Calculated properties

Crystal, Functional, Height h of Ag above the top atoms of the bare surface [Å], Displacement Δr of Ag from its nominal lattice site [Å], Ag–Al nearest-neighbour distance [Å], Ag–Rh nearest-neighbour distance [Å], Bader net atomic charge Q(Ag) [e], Maximum host-atom displacement [Å]
substitutional Ag at the Rh site 0.2 Å below the Al/Rh-terminated RhAl(110) surface, rev-vdW-DF2, 0.13, 0.32, 2.68, 2.97, -0.81, 0.12